Calculated properties

When lithium tetrachlorogallate (LiGaCl4) (C2/m) is calculated with PBE+D3(BJ), the formation energy is -1.47 eV per atom.